Calculated properties

C3HClTe3 [P21/c] by GW (G0W0 from HSE06) => theoretical band gap 2.0 eV
CoFe2 [P-3m1], -2.4% biaxial strain in the (0001) plane by WC => electronic DOS in a window of about ±0.2 eV centered on the Fermi energy 0.873 states/eV per atom, mean magnitude of the group velocity on the Fermi surface 3.482 10⁵ m/s, spin polarization near the Fermi level -23.07 %, largest local magnetic moment (spin contribution) 2.429 μB, magnetocrystalline anisotropy per atom (positive favours an easy axis over an easy plane) 0.114 meV/atom, uniaxial magnetocrystalline anisotropy constant Ku (positive for easy axis) 1.722 MJ/m³
B2 AlIr [Pm-3m], +1.5% biaxial strain in the (111) plane by GGA-PBEsol (remark: doubtful) => electronic DOS in a window of about ±0.2 eV centered on the Fermi energy 0.345 states/eV per atom, mean magnitude of the group velocity on the Fermi surface 3.844 10⁵ m/s
CoMn2S2O4 [Cm], +1.6% uniaxial strain along [010] by rev-vdW-DF2 => electronic DOS in a window of about ±0.2 eV centered on the Fermi energy 0.394 states/eV per atom, spin polarization near the Fermi level 73.05 %, largest local magnetic moment (spin contribution) 2.779 μB
Fe2Ti3Zr6Hf3Se4 [P31m] by rVV10 => electronic DOS in a window of about ±0.4 eV centered on the Fermi energy 0.831 states/eV per atom
hexasodium disilicate [P2/c], +2% biaxial strain in the (001) plane by DD-r2SCANH => theoretical band gap 7.4 eV
Na6PNbS8 [P-4m2] by GGA-PBEsol => theoretical direct band gap 2.679 eV
scheelite strontium tungsten oxide, +3% shear strain between [001] and [100] by GW (G0W0 from HSE06) => theoretical band gap 7.1 eV
RhSeBr [P3m1], on the lattice of RhTeBr by BEEF-vdW => bulk modulus K 13 GPa
Ti4CoCu [P4/mmm] by r2SCAN+SOC => net spin moment 0.1 Bohr magnetons per atom
Lu5InN6 [C2/m] by r²SCAN => harmonic average of the effective mass of holes over crystal directions 0.406 m_0
AuV [P4/mmm] by TM => electronic DOS in a window of about ±0.4 eV centered on the Fermi energy 1.030 states/eV per atom, largest local magnetic moment (spin contribution) 1.450 μB
Ga2Cu2YBa [P-3m1], -2.4% uniaxial strain along [1-100] by PET-OMat-S (machine-learned potential) => volume 23 Å³/atom
HfTi2S4Se2 [Cm], at 4 GPa by r2SCAN+D3(BJ) => longest center-to-vertex distance in the Hf coordination polyhedron 2.623 Å, ΔV/V0 -8.142 %
Co3ScZr2 [Immm] by GGA-PBEsol => electronic DOS in a window of about ±0.2 eV centered on the Fermi energy 0.730 states/eV per atom
Zn2Ag2Pb3P4 [P-3m1] by vdW-DF-cx => electronic DOS in a window of about ±0.4 eV centered on the Fermi energy 0.169 states/eV per atom